Simulation summary

compound	system	method	remark	result
dissociation of adsorbed cyclo[CH(O)CHCHCHCH] into adsorbed Cp and O on Rh(111)	-	rev-vdW-DF2	this method missed its lab check	energy barrier for the surface reaction from the adsorbed initial state 0.56 eV
underdense amorphous InGaZnO4 of density 4.75 g/cm³	O atom (bonded to 1 In, 1 Ga and 1 Zn; 1.99 Å from the defect) at interstitial H (charge +1; as a hydroxyl; nearest metals Zn at 2.4 Å, Zn at 2.4 Å, Ga at 2.7 Å, In at 2.9 Å and Zn at 3.4 Å)	LAK on r2SCAN geometries	such values missed their lab check; a learned potential made the glass	¹⁷O quadrupole coupling C_Q (eQV_zz/h) -2.88 MHz
model native oxide of Cu: Cu2O(100), bridging OH coverage 5.6 per nm²	(cyclopentadienyl)tris(dimethylamido)hafnium adsorbed, 1.43 nm² supercell, gas pressure 10 Pa	transition-state theory on HSE06-D3(BJ)//r2SCAN+rVV10	not checked against measurements	log10 of the equilibrium fractional coverage by the intact molecule at 250 °C, ignoring reactions -3.5
methylated a-SiO2 (SiOCH model) with 2.8 Si-CH3 and 1.4 OH per nm²	reaction Ru(tmm)(CO)3 → Ru(tmm)(CO)2* + CO (Ru(tmm)(CO)3 = tricarbonyl(trimethylenemethane)ruthenium) at a full inhibitor layer of HCOOH (bound by HCOOH + OH* → CHO2* + H2O; 1.4 per nm²), less one molecule per cell,, supercell area of 1.45 nm²	rev-vdW-DF2//r2SCAN+rVV10	not checked against measurements; an unconfirmed saddle; one patch of a glass that a learned potential made; the slab may have a lower form	transition-state level, with the zero of energy at the separated reactants 1.33 eV; reaction barrier from the adsorbed state 1.78 eV; change in transition-state energy due to the inhibitor (inhibited − uninhibited, most favorable site on each) 0.12 eV